Calculations on BiInSb2Te6 (C2) (C2 order with 54% unlike pairs) with PET-OMAD-S (machine-learned potential) (remark: doubtful) yield an E_rel (reference: Imm2 ordering, 67% unlike pairs) of -1.592 meV/atom.